Computed values

- orthorhombic Se (elemental selenium) (C222_1, orthorhombic), uniaxial strain ∥ [100]: +1%, transverse dimensions constant: r2SCAN+D3(BJ) (remark: doubtful: it relaxed to a cell whose proportions differ from the given one's by over 8%) strain energy -0.022 meV atom⁻¹, uniaxial normal stress (compression negative) 0.381 GPa
- Ruddlesden–Popper V2Sr3O7, +2.4% uniaxial strain parallel to [100]: CHGNet 0.3.0 (machine-learned potential) strain energy 2.026 meV atom⁻¹, uniaxial normal stress (compression negative) 2.005 GPa
- monoclinic TlAgRb2F6 (C2/m, monoclinic), +1% uniaxial strain parallel to [100]: DFT-PBEsol strain energy 0.107 meV atom⁻¹, uniaxial normal stress (compression negative) 0.274 GPa
- orthorhombic Ti2ZrBa3O9 (Pmm2, orthorhombic), biaxially strained by +2% in the (010) plane: rigid-ion Morse (force field) (remark: doubtful) strain energy 9.278 meV atom⁻¹, mean in-plane stress (negative in compression) 5.292 GPa
- rhombohedral ordered YP0.8Sb0.2 (R-3m, rhombohedral), biaxially strained by -4.5% in the (10-10) plane: PET-OMAD-S (machine-learned potential) strain energy 48.14 meV atom⁻¹, mean in-plane stress (negative in compression) -7.609 GPa
- In5GaAs2Sb4 (Pm), +1% uniaxial strain along [010], other dimensions held: DFT-PBEsol strain energy 0.791 meV atom⁻¹, uniaxial normal stress (compression negative) 0.992 GPa
- FeCoPd4Ni5 (Cm), -3% biaxial strain in the (001) plane: EAM (force field) strain energy 15.31 meV atom⁻¹, mean in-plane stress (negative in compression) -6.658 GPa
- 21R-carborundum (R3m, rhombohedral), shear strain of +6.75% between the [1-100] and [11-20] directions: PET-MAD-S 1.6+D3(BJ) (machine-learned potential) strain energy 25.50 meV atom⁻¹, shearing stress 12.05 GPa
- orthorhombic ordered Sn0.25Ge0.75Se0.75Te0.25 (Amm2, orthorhombic), +2% biaxial strain in (100), no Poisson relaxation: SevenNet-l3i5 (machine-learned potential) strain energy 5.349 meV atom⁻¹, mean in-plane stress (negative in compression) 1.606 GPa
- triclinic AlAsSSe3 (P1, triclinic), +1.6% uniaxial strain parallel to [010]: DFT-PBEsol strain energy 0.076 meV atom⁻¹, uniaxial normal stress (compression negative) 0.196 GPa
- Hf2Pt2S3Se5 (P3m1), +2% uniaxial strain along [1-100], other dimensions held: rev-vdW-DF2 strain energy 3.640 meV atom⁻¹, uniaxial normal stress (compression negative) 2.680 GPa
- cubic CoV (Pm-3m, cubic), uniaxial strain ∥ [111]: +3%, transverse dimensions constant: PET-OMat-S (machine-learned potential) strain energy 9.954 meV atom⁻¹, uniaxial normal stress (compression negative) 8.586 GPa
- orthorhombic PdSiTe (Pca2_1, orthorhombic), biaxially strained by +3% in the (100) plane: DFT-r2SCAN strain energy 20.91 meV atom⁻¹, mean in-plane stress (negative in compression) 4.948 GPa
- cubic Bi3Ba4LiO12 (Im-3m, cubic), -1% uniaxial strain parallel to [111]: DFT-PBEsol strain energy 0.717 meV atom⁻¹, uniaxial normal stress (compression negative) -1.428 GPa
- Sc2GeO5 (C2/c), -2% uniaxial strain along [010]: SG4 strain energy 2.971 meV atom⁻¹, uniaxial normal stress (compression negative) -3.547 GPa
- tetragonal Pd5MnSi (P4/mmm, tetragonal), biaxially strained by +3.6% in the (001) plane: DFT-PBEsol strain energy 25.28 meV atom⁻¹, mean in-plane stress (negative in compression) 6.937 GPa
- Nb7Ni (R-3m), +1% uniaxial strain along [11-20], other dimensions held: PET-OMat-S (machine-learned potential) strain energy 1.164 meV atom⁻¹, uniaxial normal stress (compression negative) 2.100 GPa
- monoclinic ordered La2Si0.5Ge0.5Br2 (P2/m, monoclinic), shear strain of +3.6% between the [100] and [010] directions: rev-vdW-DF2 strain energy 3.049 meV atom⁻¹, shearing stress 0.822 GPa
- alpha-SnWO4, shear strain of +3.6% between the [010] and [001] directions: MACE-MPA-0+D3(BJ) (machine-learned potential) strain energy 2.295 meV atom⁻¹, shearing stress 1.440 GPa
- rhombohedral K4CdCl6 (tetrapotassium cadmium hexachloride) (R-3c, rhombohedral), +3% biaxial strain in (0001), no Poisson relaxation: MACE-MPA-0 (machine-learned potential) strain energy 6.013 meV atom⁻¹, mean in-plane stress (negative in compression) 0.975 GPa
- cubic Sc6Mg2O (Fm-3m, cubic), biaxially strained by -1.2% in the (001) plane: MACE-MPA-0 (machine-learned potential) strain energy 1.221 meV atom⁻¹, mean in-plane stress (negative in compression) -0.805 GPa
- rhombohedral Zr3PtS6Se2 (R-3m, rhombohedral), -1.6% uniaxial strain parallel to [0001]: DFT-r2SCAN strain energy 1.448 meV atom⁻¹, uniaxial normal stress (compression negative) -1.178 GPa
- tetragonal Ge2SiN4 (I-42d, tetragonal), -2% uniaxial strain parallel to [001]: PET-OMAD-S (machine-learned potential) strain energy 2.506 meV atom⁻¹, uniaxial normal stress (compression negative) -3.590 GPa
- orthorhombic CuAg2F4 (Cmce, orthorhombic), biaxially strained by +1% in the (001) plane: SevenNet-0 (machine-learned potential) (remark: doubtful: it relaxed to a cell whose proportions differ from the given one's by over 8%) strain energy 0.348 meV atom⁻¹, mean in-plane stress (negative in compression) 0.366 GPa
- tetragonal MnTbSb2 (P4/nmm, tetragonal), +2.4% biaxial strain in (001), no Poisson relaxation: PET-OMat-S (machine-learned potential) strain energy 12.59 meV atom⁻¹, mean in-plane stress (negative in compression) 3.267 GPa
- orthorhombic Ta2Se5 (Pmmn, orthorhombic), biaxially strained by -2% in the (001) plane: PET-MAD-S 1.6+D3(BJ) (machine-learned potential) strain energy 5.941 meV atom⁻¹, mean in-plane stress (negative in compression) -1.454 GPa
- monoclinic Mo6WTa2 (C2/m, monoclinic), -1% uniaxial strain parallel to [001]: EAM (force field) strain energy 1.516 meV atom⁻¹, uniaxial normal stress (compression negative) -3.014 GPa
- orthorhombic AuYOS (Cmme, orthorhombic), +2% biaxial strain in (001), no Poisson relaxation: DFT-r2SCAN strain energy 9.208 meV atom⁻¹, mean in-plane stress (negative in compression) 4.158 GPa
- D019 GaFe3 (P6_3/mmc, hexagonal), -2% uniaxial strain parallel to [0001]: CHGNet 0.3.0 (machine-learned potential) strain energy 1.856 meV atom⁻¹, uniaxial normal stress (compression negative) -2.444 GPa
- NiO (Fm-3m), +0.8% biaxial strain in the (001) plane: DFT (LDA) (remark: not the ground state; doubtful) strain energy 1.339 meV atom⁻¹, mean in-plane stress (negative in compression) 2.888 GPa
- rhombohedral double perovskite BiBa2SbO6, biaxially strained by +1% in the (0001) plane: vdW-DF2 strain energy 1.904 meV atom⁻¹, mean in-plane stress (negative in compression) 1.938 GPa
- rhombohedral Bi3Se4 (R-3m, rhombohedral), biaxially strained by -1% in the (0001) plane: GFN1-xTB (tight binding) (remark: doubtful: it relaxed to a cell whose proportions differ from the given one's by over 8%) strain energy 1.453 meV atom⁻¹, mean in-plane stress (negative in compression) -0.755 GPa